Simulation summary

[r2SCAN meta-GGA] GeO₆Ti₂ in No. 21: mean atomic volume = 18.8 Å³ per atom